- KCuSe (potassium copper selenide) (space group P6₃/mmc, No. 194), V_K⁰, K-rich conditions: r2SCAN meta-GGA defect formation energy 1.75 eV
- Sc₃Se₂S (space group Immm, No. 71), V_S⁰, S-rich conditions: r2SCAN meta-GGA defect formation energy 4.71 eV
- La-Rh-Zn compound LaRhZn (space group Pnma, No. 62), V_La⁰, La-rich conditions: r2SCAN meta-GGA defect formation energy 3.40 eV
- aluminate sodalite Sr₄Al₆WO₁₆ (space group I-43m, No. 217), V_O⁰, O-rich conditions: r2SCAN meta-GGA defect formation energy 4.71 eV